Computed values

crystal & space group & system & functional & remark & result & experiment \\
\hline
cubic Pt & Im-3m, No. 229 & - & DFT (PBEsol) & doubtful & density of states within about 0.2 eV of the Fermi level 0.968 states/eV per atom; energy relative to the hcp structure 65.37 meV/atom & - \\
orthorhombic Fe2CoPt & Pmmm, No. 47 & - & WC & - & density of states within about 0.2 eV of the Fermi level 1.120 states/eV per atom; mean Fermi velocity 2.821 10⁵ m/s; spin polarisation near the Fermi level -46.26 %; largest spin moment on one atom 2.633 μB & - \\
orthorhombic NbTi2TaSi4 & Pmmm, No. 47 & at 16 GPa & DFT (PBE) & - & density of states within about 0.2 eV of the Fermi level 0.517 states/eV per atom & - \\
rock-salt GaP & Fm-3m, No. 225 & - & DFT (PBEsol) & - & density of states within about 0.2 eV of the Fermi level 0.528 states/eV per atom; mean Fermi velocity 8.390 10⁵ m/s; energy relative to the zinc blende structure 347.2 meV/atom & - \\
Y2GaSn2Bi & Amm2 & - & DFT (PBE) & - & density of states within about 0.2 eV of the Fermi level 0.401 states/eV per atom & - \\
Fe2CoCu & Pmmm & - & WC & - & density of states within about 0.2 eV of the Fermi level 0.955 states/eV per atom; mean Fermi velocity 2.705 10⁵ m/s; spin polarisation near the Fermi level -26.97 %; largest spin moment on one atom 2.383 μB & - \\
W4Ta3 & I4mm & - & DFT (PBEsol) & - & density of states within about 0.2 eV of the Fermi level 0.753 states/eV per atom & - \\
cubic Li2AgSn & F-43m, No. 216 & at 10 GPa & RPBE & - & density of states within about 0.2 eV of the Fermi level 0.222 states/eV per atom; mean Fermi velocity 11.34 10⁵ m/s & - \\
monoclinic HfZrPtP & P2_1/m, No. 11 & on the lattice of HfZrNiP & PW91 & - & density of states within about 0.2 eV of the Fermi level 0.453 states/eV per atom & - \\
cubic PtFe & Pm-3m, No. 221 & on the lattice of CoFe & DFT (PBE) & - & density of states within about 0.2 eV of the Fermi level 1.293 states/eV per atom; mean Fermi velocity 3.741 10⁵ m/s; spin polarisation near the Fermi level -43.95 %; largest spin moment on one atom 2.471 μB & unstrained PtFe (chemically ordered): ordered moment = 2.8 μB (for Fe, neutron diffraction) \\
hexagonal Mn2CoNiGe2 & P-6m2, No. 187 & -1.5% biaxial strain in the (0001) plane & DFT (PBEsol) & - & density of states within about 0.2 eV of the Fermi level 0.779 states/eV per atom; spin polarisation near the Fermi level -16.91 %; largest spin moment on one atom 2.376 μB; energy relative to the unstrained cell 7.940 meV/atom; mean in-plane stress, positive in tension -6.825 GPa & - \\
tetragonal YNi2Si2 & I4/mmm, No. 139 & - & DFT-LDA & - & density of states within about 0.2 eV of the Fermi level 0.609 states/eV per atom & - \\
hexagonal Cu6GaBi & P-6m2, No. 187 & -0.5% biaxial strain in the (0001) plane & AM05 & - & density of states within about 0.2 eV of the Fermi level 0.306 states/eV per atom & - \\
hexagonal MoVS4 & P-6m2, No. 187 & -3.6% biaxial strain in the (0001) plane & optB88-vdW & - & density of states within about 0.2 eV of the Fermi level 0.408 states/eV per atom; spin polarisation near the Fermi level -13.18 %; largest spin moment on one atom 0.424 μB & - \\
SnSi2 & P-3m1 & on the lattice of GeSi2 & r2SCAN meta-GGA & - & density of states within about 0.2 eV of the Fermi level 0.213 states/eV per atom & - \\
NbSe2 & - & two-dimensional structure, -1.2% uniaxial strain in its plane, at right angles to a shortest lattice vector & GFN1-xTB (tight binding) & - & density of states within about 0.2 eV of the Fermi level 1.610 states/eV per atom; energy relative to the unstrained cell 0.169 meV/atom; uniaxial stress, positive in tension -0.101 N/m & - \\
GaAl2N2As & P3m1 & - & DFT (PBEsol) & doubtful & density of states within about 0.2 eV of the Fermi level 0.177 states/eV per atom & - \\
monoclinic ScNbMo2 & P2/m, No. 10 & - & DFT (PBEsol) & - & density of states within about 0.2 eV of the Fermi level 0.995 states/eV per atom; mean Fermi velocity 4.025 10⁵ m/s & - \\
tetragonal CuGaF2Cl2 & P4mm, No. 99 & - & DFT-LDA & - & density of states within about 0.2 eV of the Fermi level 0.172 states/eV per atom & - \\
orthorhombic MoFe2B4 & Immm, No. 71 & +1.5% uniaxial strain along [001] & LDA (VWN) & - & density of states within about 0.2 eV of the Fermi level 0.582 states/eV per atom; spin polarisation near the Fermi level -60.30 %; largest spin moment on one atom 0.691 μB & - \\
Nb2S3Se & - & two-dimensional structure & r2SCAN meta-GGA & - & density of states within about 0.2 eV of the Fermi level 0.760 states/eV per atom & - \\
cubic Li2PtGa & F-43m, No. 216 & - & optB88-vdW & - & density of states within about 0.2 eV of the Fermi level 0.339 states/eV per atom; mean Fermi velocity 8.585 10⁵ m/s & - \\
orthorhombic ThPd & Pnma, No. 62 & +1.5% biaxial strain in the (001) plane & DFT (PBEsol) & - & density of states within about 0.2 eV of the Fermi level 0.844 states/eV per atom; energy relative to the unstrained cell 2.471 meV/atom; mean in-plane stress, positive in tension 1.130 GPa & - \\
trigonal LiAu2 & P-3m1, No. 164 & - & r2SCAN meta-GGA & - & density of states within about 0.2 eV of the Fermi level 0.248 states/eV per atom; mean Fermi velocity 12.38 10⁵ m/s & - \\
trigonal HfVTiO6 & P3m1, No. 156 & - & DFT-LDA & - & density of states within about 0.2 eV of the Fermi level 0.315 states/eV per atom; spin polarisation near the Fermi level 100 %; largest spin moment on one atom 0.813 μB & - \\
rhombohedral MoHfCN & R3m, No. 160 & - & DFT (PBEsol) & - & density of states within about 0.2 eV of the Fermi level 0.368 states/eV per atom; mean Fermi velocity 5.392 10⁵ m/s & - \\
trigonal TiTaNbN3 & P3m1, No. 156 & - & SCAN & - & density of states within about 0.2 eV of the Fermi level 0.416 states/eV per atom & - \\
tetragonal CdSnSSe & P4/mmm, No. 123 & on the lattice of PbSnSSe & DFT-LDA & - & density of states within about 0.2 eV of the Fermi level 0.197 states/eV per atom; mean Fermi velocity 6.994 10⁵ m/s & - \\
tetragonal Mo4MnFeB4 & P4/m, No. 83 & - & DFT-LDA & - & density of states within about 0.2 eV of the Fermi level 0.594 states/eV per atom; spin polarisation near the Fermi level -5.66 %; largest spin moment on one atom 1.497 μB & - \\
tetragonal PtNi3Al4 & P4/mmm, No. 123 & - & optB88-vdW & - & density of states within about 0.2 eV of the Fermi level 0.400 states/eV per atom & - \\
rhombohedral HfWCSi & R3m, No. 160 & +0.8% biaxial strain in the (0001) plane & WC & - & density of states within about 0.2 eV of the Fermi level 0.260 states/eV per atom; mean Fermi velocity 3.486 10⁵ m/s & - \\
tetragonal TaNbCN & P4/mmm, No. 123 & +1.2% biaxial strain in the (001) plane & DFT-LDA & - & density of states within about 0.2 eV of the Fermi level 0.411 states/eV per atom; mean Fermi velocity 8.541 10⁵ m/s & - \\